First-principles data

[MACE-MPA-0 (machine-learned potential)] La-Ti-Pd-Ir compound LaTi2PdIr in I4mm: formation energy from the elements = -0.63 eV/atom
[PET-OMat-S (machine-learned potential)] Zr-Fe-Ni compound Zr4FeNi in P4/mmm: formation energy from the elements = -0.18 eV/atom
[DFT (r2SCAN)] Pt-Ag-In compound PtAgIn6 in P-6m2 (remark: doubtful: it relaxed to a cell whose proportions differ from the given one's by over 8%): formation energy from the elements = -0.02 eV/atom
[SevenNet-l3i5 (machine-learned potential)] CaNi3B in P4mm: formation energy from the elements = -0.27 eV/atom
[DFT (PBEsol)] Co-Al-Ga compound Co3AlGa2 in P-3m1: formation energy from the elements = -0.44 eV/atom
[DFT (r2SCAN)] Zn4Mg4S7Se in P3m1: formation energy from the elements = -1.28 eV/atom
[DFT (r2SCAN)] InGaS2 in I4/mcm: formation energy from the elements = -0.73 eV/atom
[r²SCAN+D4] Bi2Sr3Se4Te2 in R-3m (remark: doubtful: it includes the strain energy of another functional's geometry): formation energy from the elements = -1.43 eV/atom
[LAK] SnTlAgCl3F3 in P1 (remark: doubtful: it includes the strain energy of another functional's geometry): formation energy from the elements = -1.84 eV/atom
[hybrid DFT (HSE06)] Pd-Ag-Au compound Pd2AgAu in P2/m: formation energy from the elements = -0.13 eV/atom
[DFT (r2SCAN)] Ni-Cu-Al compound Ni2CuAl5 in Pm: formation energy from the elements = -0.31 eV/atom
[DFT (PBEsol)] Ni3ZnSi2 (nickel zinc silicide) in P6/mmm: formation energy from the elements = -0.47 eV/atom
[DFT (r2SCAN)] AlGa3N3As in Pm: formation energy from the elements = -0.52 eV/atom
[DFT-LDA] MoHfS2Te2 in P-6m2: formation energy from the elements = -0.91 eV/atom
[rev-vdW-DF2] YRhF6 in R-3 (remark: doubtful: it relaxed to a cell whose proportions differ from the given one's by over 8%): formation energy from the elements = -2.82 eV/atom
[DFT-LDA] La-Ni-Al compound LaNi4Al in Cmmm: formation energy from the elements = -0.48 eV/atom [measured: LaNi4Al (P6/mmm): formation enthalpy = -58.6 kcal/mol, or -0.424 eV/atom (aluminum solution calorimetry)]